We ran v2-sregTM on Fe2InN [P6_3/mmc] and found that its net spin moment is 0.43 Bohr magnetons per atom. We ran r²SCAN on Cs2MnCl5Br [I4mm] (parallel spin alignment) and found that its net spin moment is 0.33 Bohr magnetons per atom. When Ba2MnTaO6 [Fm-3m] (same cell size and shape as Ba2YbTaO6) is calculated with r²SCAN, the net spin moment is 0.40 Bohr magnetons per atom. When Co3Cu [Pmmn] is calculated with MS-B86bl, the net spin moment is 1.34 Bohr magnetons per atom. We ran GGA-PBEsol on PdCo2PtGe2 [Amm2] (at 4.5 gigapascals) and found that its net spin moment is 0.00 Bohr magnetons per atom. We ran HSE on Mn2Pd3Ge [P-3m1] (at 6 gigapascals) and found that its net spin moment is 1.52 Bohr magnetons per atom. When Pd3Co2In2 [C2/m] (+3% biaxial strain in (100), no Poisson relaxation) is calculated with MVS, the net spin moment is 0.58 Bohr magnetons per atom. We ran GGA-PBEsol on MgVBr6 [R-3] (+1.5% (0001) biaxial strain) and found that its net spin moment is 0.12 Bohr magnetons per atom. We ran r²SCAN on BaGdO6I [P312] and found that its net spin moment is 0.78 Bohr magnetons per atom. We ran AM05 on HfFe6Ge6 [P6/mmm] and found that its net spin moment is 0.60 Bohr magnetons per atom. We ran r²SCAN on NbNi8 [I4/mmm] (+1.5% biaxial strain in the (100) plane) and found that its net spin moment is 0.26 Bohr magnetons per atom. We ran GGA-PBEsol on Fe7Ni2 [P-3m1] (+1.2% (0001) biaxial strain) and found that its net spin moment is 2.15 Bohr magnetons per atom. We ran HISS on TaRuPt4 [F-43m] and found that its net spin moment is 0.24 Bohr magnetons per atom. When Ti2Co2Pd2GaAl [P-4m2] (same cell size and shape as Mn2Co2Pd2GaAl) is calculated with r²SCAN, the net spin moment is 0.47 Bohr magnetons per atom. When Gd3NbO7 [C2221] (+1.5% shear strain between [010] and [100]) is calculated with HSE, the net spin moment is 1.91 Bohr magnetons per atom. We ran GGA-PBEsol on WCr2PtC [P4/mmm] (+1% biaxial strain in the (001) plane) and found that its net spin moment is 0.00 Bohr magnetons per atom. When KNdO2 [R-3m] (on the lattice of RbNdO2) is calculated with GGA-PBEsol, the net spin moment is 0.75 Bohr magnetons per atom. We ran rev-vdW-DF2 on VSn2SSe5 [P3m1] (same cell size and shape as TaSn2SSe5) and found that its net spin moment is 0.12 Bohr magnetons per atom. We ran GGA-PBEsol on SrCaCo4Al4N8 [P1] and found that its net spin moment is 0.08 Bohr magnetons per atom. When CaMnAsH [P4/nmm] (at 5 GPa) is calculated with GGA-PBEsol, the net spin moment is 0.40 Bohr magnetons per atom. When Ru4IrCo [P3m1] (uniaxial strain ∥ [11-20]: -1.6%) is calculated with LDA, the net spin moment is 0.18 Bohr magnetons per atom. When Ti2ZrMoSe8 [C2/m] (+3% biaxial strain in the (100) plane, other dimensions held) is calculated with HSE, the net spin moment is 0.17 Bohr magnetons per atom. When NpC6 [P4/mmm] is calculated with LDA (remark: not the ground state), the net spin moment is 0.00 Bohr magnetons per atom. When Fe3Pt5CoNi [Pm] is calculated with r²SCAN, the net spin moment is 1.45 Bohr magnetons per atom. We ran r2SCAN-L on CoSn [Pm-3m] (same cell size and shape as CoAl) (remark: doubtful) and found that its net spin moment is 0.01 Bohr magnetons per atom. We ran LDA on NaLiCoS2 [Cm] and found that its net spin moment is 0.00 Bohr magnetons per atom. We ran r²SCAN on FeCo2B [Pnma] (-1% (100) biaxial strain) and found that its net spin moment is 1.34 Bohr magnetons per atom. We ran HSE on CaGd3Cd12 [P-6m2] and found that its net spin moment is 1.42 Bohr magnetons per atom. We ran LDA on Ir2CoPt [P4mm] (parallel spin alignment) and found that its net spin moment is 0.32 Bohr magnetons per atom. When CaMnSb2 [P4/nmm] (+3% biaxial strain in (001), no Poisson relaxation) is calculated with r²SCAN, the net spin moment is 0.00 Bohr magnetons per atom. We ran GGA-PBEsol on MnRh5Cu2 [I4/mmm] and found that its net spin moment is 0.22 Bohr magnetons per atom. We ran r²SCAN on alpha-iron sesquioxide [R-3c] (under +2.25% shear between [11-20] and [0001]) and found that its net spin moment is 2.00 Bohr magnetons per atom. When unstrained Fe2O3 (α (hematite), R-3c) is measured, the saturation moment per atom is 0.002 μB (in a saturating field, along perpendicular to [111], weak ferromagnetic moment of canted antiferromagnet).